Calculated properties

According to r2SCAN+rVV10, the reaction W-O + H2 → W-H + H-O of one molecule with one W-O bond in amorphous WO3 (at one 1.69 Å bond picked as typical, with the attacked W bonded to 5 O, and the leaving O to 1 W) (remark: a learned potential made the glass; its cells are open ones, with large voids; reducing the cations instead may be far more favourable; the attacked bond doesn't fully break) has a zero-point vibrational energy (ZPVE) correction to the saddle-point energy relative to the free molecule and the gas-free glass of 0.11 eV and a ΔE_ZPE for the reaction (starting from the free gas and the empty glass) of 0.24 eV.
According to r2SCAN+rVV10, the reaction Ti(NMe2)4 → Ti(NMe2)3* + NMe2* (dissociative adsorption) on bare Ge(100), with buckled dimers (p(2×2)) (1.28 nm² cell) (remark: the saddle covers only a later part of the step) has a ZPE contribution to the saddle-point energy relative to the separated reactants of 0.05 eV.